Simulation summary

HgSiN$_{2}$ [P$\bar{6}$m2] by vdW-DF (remark: without LO-TO splitting) => top zone-centre optical mode 568 cm⁻¹